According to r²SCAN+rVV10, adsorbed NH₃ on β-Si₃N₄(0001) with surface densities of 6.0 nm⁻² NH₂ and 6.0 nm⁻² NH (coverage 0.67 per nm², intact) has a surface preparation energy (distortion to the adsorption geometry) of 0.19 eV, a molecular deformation energy on adsorption of 0.00 eV, an interaction energy of adsorbate and substrate frozen in their adsorbed geometries of -0.49 eV, a nonlocal dispersion component of E_ads of -0.12 eV, a zero-point energy change upon adsorption (ΔZPE) of 0.08 eV and a top harmonic vibrational wavenumber of the adsorbate of 3564 cm^-1.

According to PBE0-D3(BJ), the gas-phase reaction BPhCl2 → BCl2 + Ph (remark: not checked against measurements) has a bond dissociation enthalpy at 298 K of 485.4 kJ/mol and an entropy of reaction at 298 K and 1 bar of 189 J/(mol K).

At the detailed balance with unit sticking on rev-vdW-DF2 level, adsorbed SiHF₃ on the Si-terminated (011) facet of PtSi (axes chosen so that b < a < c) (remark: this method missed its lab check on binding energies) shows a log10 of the thermal desorption rate constant k_des in s⁻¹ at 200 °C of 13.3, a log10 of the thermal desorption rate constant k_des in s⁻¹ at 300 °C of 13.5 and a log10 of the thermal desorption rate constant k_des in s⁻¹ at 400 °C of 13.6.

At the harmonic transition-state theory on optB88-vdW//rev-vdW-DF2 level, the reaction CH3CH2CH2CH* → CH3CH2CH2C* + H* on Mo(110) (remark: the same calculation in rev-vdW-DF2 missed its lab check on barriers) shows a log10(k1/s⁻¹), forward step, T = 200 °C of 11.2, a log10(k1/s⁻¹), forward step, T = 300 °C of 11.7, a log10(k1/s⁻¹), forward step, T = 400 °C of 12.0 and a log10 of the site-normalized backward rate constant in s⁻¹ at unit coverages, 300 °C of 4.7.

At the r²SCAN ΔSCF on r²SCAN+rVV10 geometries level, an O atom (in C2F3O2; bonded to C, and to Ti of the surface) of the adsorbed product of the step OH* + CF3COOH → O2CCF3* + H2O on hydroxylated anatase TiO₂(001) at a terminal OH coverage of 4.7 nm⁻² (coverage 0.78 per nm²) (remark: its lab check passed, but had no case like this; the real surface's full reconstruction is left out; the product may have lower forms) shows an EB(O 1s) (adsorbate-free surface E_vac = 0, calibrated to one experimental line) of 537.75 eV, an O 1s BE shift from the substrate signal of 2.09 eV, an initial-state term of ΔEB(O 1s) relative to the substrate line of 0.72 eV and a final-state contribution to the O 1s core-level shift relative to the substrate peak of 1.37 eV.

At the HSE06 level, interstitial Ti in monoclinic HfO2 in P21/c (charge +3, spin 1/2, about C1 symmetry, nucleus: Ti with 6 O at 1.89 to 2.67 Å and 2 Hf at 2.57 to 2.69 Å, part of the defect and with the most spin) (remark: not checked against measurements) shows a ⁴⁷Ti quadrupolar coupling constant of 96.9 MHz and a η of 0.30.

At the RPBE ΔSCF on r²SCAN+rVV10 geometries level, a C atom (bonded to 3 H and C; one of 2 alike) of intact adsorbed tricarbonyl(2,3-dimethylbutadiene)ruthenium on O-precovered Ru(0001) (0.25 ML, hcp sites, 2×2) (coverage 0.99 per nm²) (remark: not checked against measurements; at best metastable, as a reacted form is lower; the hole is probably overscreened in this small cell) shows a core-level C 1s binding-energy shift (relative to C bonded to 3 H and C in gaseous Ru(dmbd)(CO)3, after adding the adsorbate-free surface's work function) of -0.81 eV.

According to HISS, a Ga–vacancy defect pair (Ga_{Zn}–Vac_{O}) in monoclinic IGZO in P2/m, #10 (with its cations ordered, on the O site with 2 Ga + 2 Zn neighbours at a mean 1.99 Å, net spin 1 μB at charge +2 and 0 μB at charge +1, in a metastable form at charge +2) (remark: one charge is never the lowest (negative U); the pair isn't bound at some charges; such values missed their lab check) has a 0 K emission peak width (FWHM) for capture of a VBM hole by the +1 charge state of 0.48 eV.

At the rev-vdW-DF2//r²SCAN+rVV10 level, the reaction Ru(tmm)(CO)3 → Ru(tmm)(CO)2* + CO (Ru(tmm)(CO)3 = tricarbonyl(trimethylenemethane)ruthenium) on (3 NH₂ + 1 NH₃) per 4 top Al atoms on AlN(0001) (1.00 nm² cell) (remark: r2SCAN+rVV10 missed its lab check on barriers; the polar slab has an unscreened field; the saddle may be that of another motion) shows a surface reaction barrier starting from the adsorbed state of 1.77 eV and a TS energy relative to separated reactants of 1.33 eV.

At the r²SCAN+rVV10 level, a surface O atom (bonded to 2 Al, and to Hf of the adsorbate; accepting an H bond from O; level with the adsorbate-free surface's top heavy atom) beside the adsorbed product of the step O-H* + Hf(NEtMe)4 → O-Hf(NEtMe)3* + HNEtMe on hydroxylated α-Al₂O₃(0001) (15.3 bridging OH/nm²) (coverage 0.73 per nm²) (remark: the product may have lower forms) shows a shortest O–Al bond of 1.79 Å, a max. O-Al bond distance of 1.88 Å, a length of the O-Hf bond to the adsorbed species of 2.08 Å and a hydrogen-bond distance to the H of the donor O–H group of 2.15 Å.

According to HSE06, tetragonal LuPd₂Si₂ in I4/mmm, #139 (remark: not checked against measurements) has a ballistic conductance per unit area across the (001) plane of 0.831 ×10¹⁵ S/m², a ballistic conductance per unit area across the (100) plane of 0.575 ×10¹⁵ S/m², a ballistic conductance per unit area across the (110) plane of 0.549 ×10¹⁵ S/m², a ballistic conductance per unit area across the (101) plane of 0.630 ×10¹⁵ S/m², a ballistic conductance per unit area across the (111) plane of 0.572 ×10¹⁵ S/m² and an orientation-averaged ballistic conductance per unit area of 0.673 ×10¹⁵ S/m².

According to r²SCAN+rVV10, HfCl4 adsorbed on a full inhibitor layer of 3-hexyne (bound by hexyne → C6H9* + H*; 2.6 per nm²) on bare TiSi₂ (C54) (001) (1.57 nm² cell) (remark: the slab has a lower form) has a d(Hf_mol···H_inh), shortest of 3.09 Å, a z(Hf, precursor) − z(top heavy atom, undisturbed layer) of 2.4 Å and a Bader charge of the adsorbate of -0.01 e.

According to HSE06, amorphous indium gallium zinc oxide (In:Ga:Zn = 3:1:1 in atomic ratio) with interstitial hydrogen (mean over samples) (remark: a learned potential made the glass; the activation energy is too high, to judge by measurements) has a long-range migration enthalpy Em from the ground-state site, q = +1 of 1.37 eV.

According to one-shot HSE06 on r²SCAN+rVV10 orbitals and geometries, a wurtzite ZnO (10-10) slab model (space group P63mc, 6 cation layers, no substrate) (2×1 cell, with 1 × (O replaced by 2 F) on each face per 34 Å² cell) (remark: not checked against measurements; the k-mesh can miss a band edge) has an average ionization potential of the two surfaces of 8.18 eV, an electron affinity χ (two-surface average) of 5.34 eV and a calculated VBM–CBM gap (counting any surface states) of 2.84 eV.

At the rev-vdW-DF2 level, CH₃-covered Al/Ir-terminated IrAl(110) (1.02 nm² cell) (remark: not checked against measurements) shows an E_ads per adsorbate at 1.0 nm⁻² (average, negative = bound) of -2.04 eV, an E_ads per adsorbate at 3.9 nm⁻² (average, negative = bound) of -2.08 eV, an E_ads per adsorbate at 5.9 nm⁻² (average, negative = bound) of -2.07 eV, an E_ads per adsorbate at 6.8 nm⁻² (average, negative = bound) of -2.07 eV, an E_ads per adsorbate at 7.8 nm⁻² (average, negative = bound) of -2.05 eV and an E_ads per adsorbate at 8.8 nm⁻² (average, negative = bound) of -1.93 eV.

According to r2SCAN, an In atom (bonded to 6 O at 2.09 to 2.29 Å) in amorphous In-Ga-Zn oxide (In:Ga:Zn = 4:2:3) (defect-free, quenched sample 5) (remark: such values missed their lab check, which had only other elements; a learned potential made the glass; the sign means little, as η is near 1) has a ¹¹⁵In NQCC (C_Q) of 195 MHz and a quadrupole asymmetry parameter η of 0.90.